Task: estimate the r²SCAN result for a (0001)-oriented surface of KScO2 (R-3m, no. 166) (top layer a half layer of K, then O, from the bulk band edges) (remark: The ionisation energy lies outside the usual range, so it may be wrong; The electron affinity lies outside the usual range, so it may be wrong).
Answer: valence band maximum below the vacuum level 1.09 eV

Task: estimate the HSE result for a (1 1 0)-oriented surface of GaIrS (Pmn21, no. 31) (top layer GaS, then Ir, from the bulk band edges).
Answer: valence band maximum below the vacuum level 5.35 eV

Task: estimate the r²SCAN result for a (0 0 1)-oriented surface of Ba2MoO5 (P1, no. 1) (top layer O, then MoO, from the bulk band edges).
Answer: valence band maximum below the vacuum level 6.00 eV

Task: estimate the r2SCAN+rVV10 result for a (10-12)-oriented surface of ordered Cd0.5Zn0.5Te (P3m1, no. 156) (top layer a half layer of Te, then Zn, from the bulk band edges).
Answer: valence band maximum below the vacuum level 5.87 eV

Task: estimate the HSE result for a (1 1 0)-oriented surface of ordered GaSb0.75As0.25 (P-43m, no. 215) (top layer Ga2SbAs, then Ga2Sb2, from the bulk band edges).
Answer: valence band maximum below the vacuum level 4.81 eV

Q: What does r2SCAN+rVV10 give for the (10-11) surface of Ba3TeS2 (P-3m1) (ending in half a plane of Te over Ba, from the bulk band edges)?
A: The valence band maximum below the vacuum level is 4.57 eV.

Q: What does HSE give for a (10-14)-oriented surface of CaGa2As2 (R-3m, no. 166) (top layer Ga, then CaAs2, from the bulk band edges)?
A: The valence band maximum below the vacuum level is 3.20 eV.

Task: estimate the r2SCAN+U result for a (0 0 1)-oriented surface of Ca2CrHfO6 (P21/c, no. 14) (top layer O, then 2 Ca, from the bulk band edges).
Answer: valence band maximum below the vacuum level 3.90 eV

Q: What does r²SCAN give for a (1 0 0)-oriented surface of half-Heusler TmNiBi (top layer TmBi, then Ni, from the bulk band edges) (remark: 4f levels left out)?
A: The valence band maximum below the vacuum level is 3.37 eV.

Task: estimate the r2SCAN+U result for a (0 1 0)-oriented surface of wolframite-type nickel molybdate (top layer 2 O, then Ni, from the bulk band edges).
Answer: valence band maximum below the vacuum level 6.78 eV

Q: What does HSE give for a (1 0 0)-oriented surface of Ca3Fe3N5 (P-1, no. 2) (top layer N, then Ca, from the bulk band edges)?
A: The valence band maximum below the vacuum level is 3.59 eV.

Task: estimate the r²SCAN result for a (1 1 0)-oriented surface of ordered Hg0.25Zn0.75S (Pmn21, no. 31) (top layer S, then Zn and S, from the bulk band edges).
Answer: valence band maximum below the vacuum level 6.10 eV